We ran PET-MAD-S 1.6 (machine-learned potential) on Hf$_{2}$TiCN$_{2}$ [Pm, No. 6] and found that its shear modulus (Hill average) is 161.4 GPa, its Young's modulus (Hill average) is 392.6 GPa, its Poisson's ratio (Hill average) is 0.216, its longitudinal speed of sound in a polycrystal is 6.383 km/s, its transverse speed of sound in a polycrystal is 3.841 km/s and its elastic Debye temperature is 564.4 K.
We ran SevenNet-l3i5+D3(BJ) (machine-learned potential) on In$_{2}$SeS [R3m, No. 160] and found that its shear modulus (Hill average) is 13.04 GPa, its Young's modulus (Hill average) is 34.64 GPa, its elastic constant C11 is 68.83 GPa, its elastic constant C12 is 35.53 GPa, its elastic constant C13 is 15.81 GPa and its elastic constant C33 is 45.09 GPa.
We ran PET-OMat-S (machine-learned potential) on TaSbO$_{5}$ [Cmcm, No. 63] and found that its shear modulus (Hill average) is 41.31 GPa and its Young's modulus (Hill average) is 109.2 GPa.
We ran Stillinger-Weber (force field) on Zn2SeTe [P3m1] and found that its shear modulus (Hill average) is 32.70 GPa, its Young's modulus (Hill average) is 86.08 GPa, its elastic constant C11 is 132.2 GPa, its elastic constant C12 is 63.21 GPa, its elastic constant C13 is 49.13 GPa and its elastic constant C33 is 118.7 GPa.
We ran vdW-DF on CdAs$_{2}$O$_{6}$ [P$\bar{3}$1m, No. 162] and found that its shear modulus (Hill average) is 57.90 GPa, its Young's modulus (Hill average) is 149.6 GPa, its elastic constant C11 is 268.3 GPa, its elastic constant C12 is 113.7 GPa and its elastic constant C13 is 60.51 GPa.
When Al$_{7}$P$_{3}$As$_{2}$Sb$_{2}$ [R3m, No. 160] is calculated with DFT-PBEsol, the shear modulus (Hill average) is 37.49 GPa, the Young's modulus (Hill average) is 95.46 GPa, the elastic constant C11 is 126.6 GPa, the elastic constant C12 is 44.07 GPa and the elastic constant C13 is 37.71 GPa.
When W$_{3}$Ti$_{4}$MoSi$_{8}$ [Pm, No. 6] is calculated with SevenNet-l3i5 (machine-learned potential), the shear modulus (Hill average) is 67.18 GPa, the Young's modulus (Hill average) is 180.4 GPa, the Poisson's ratio (Hill average) is 0.342, the longitudinal speed of sound in a polycrystal is 6.069 km/s, the transverse speed of sound in a polycrystal is 2.971 km/s and the elastic Debye temperature is 407.4 K.
We ran DFT (LDA) on Mg4ZnO5 [Immm] and found that its shear modulus (Hill average) is 122.0 GPa, its Young's modulus (Hill average) is 299.0 GPa, its Poisson's ratio (Hill average) is 0.226, its longitudinal speed of sound in a polycrystal is 8.818 km/s and its transverse speed of sound in a polycrystal is 5.248 km/s.
When Fe$_{2}$PtPd [I4/mmm, No. 139] is calculated with EAM (force field), the shear modulus (Hill average) is 55.79 GPa, the Young's modulus (Hill average) is 152.8 GPa, the elastic constant C11 is 256.5 GPa, the elastic constant C12 is 172.2 GPa, the elastic constant C13 is 179.1 GPa and the elastic constant C33 is 201.5 GPa.
When AgCo7O8 [R-3m] is calculated with PET-OMat-S (machine-learned potential) (remark: doubtful: it relaxed to a cell whose proportions differ from the given one's by over 8%), the shear modulus (Hill average) is 50.10 GPa, the Young's modulus (Hill average) is 136.0 GPa, the Poisson's ratio (Hill average) is 0.357, the longitudinal speed of sound in a polycrystal is 5.820 km/s, the transverse speed of sound in a polycrystal is 2.741 km/s and the elastic Debye temperature is 425.0 K.
When In$_{2}$Ga$_{3}$AlN$_{6}$ [P3m1, No. 156] is calculated with GFN1-xTB (tight binding), the shear modulus (Hill average) is 39.92 GPa, the Young's modulus (Hill average) is 104.5 GPa, the elastic constant C11 is 146.4 GPa, the elastic constant C12 is 61.45 GPa, the elastic constant C13 is 56.77 GPa and the elastic constant C33 is 179.1 GPa.
We ran SevenNet-l3i5 (machine-learned potential) on Pb$_{2}$AlNbO$_{6}$ [P4/mmm, No. 123] and found that its shear modulus (Hill average) is 90.69 GPa, its Young's modulus (Hill average) is 230.0 GPa, its elastic constant C11 is 297.4 GPa, its elastic constant C12 is 99.50 GPa, its elastic constant C13 is 109.6 GPa and its elastic constant C33 is 256.7 GPa.